Simulation summary

[rev-vdW-DF2] WMoSe2Te2 in P3m1, #156: formation energy from the elements = -0.36 eV per atom
[DFT-PBE] Mn6AlGaC2 in Fm-3m, +1.6% uniaxial strain along [111], other dimensions held: magnetization M = 0.80 Bohr magnetons per atom